DFT results

AlN [P6<sub>3</sub>mc, hexagonal], ordered alloy with phosphorus at a site fraction x = 1/8 on the nitrogen sublattice, wurtzite structure, neutral Al8N7P cell of symmetry P3m1, in shear on (10-10) along [-12-10], other stresses relaxed; r²SCAN; bond distance r_Al–N (bond with the largest elongation, shear strain 17.5%) 2.033 angstrom; bond distance r_Al–N (bond with the largest elongation, shear strain 21%) 2.073 angstrom